r²SCAN run on Hf3N4 (R-3m) finished: NN Hf–N separation = 2.03 angstrom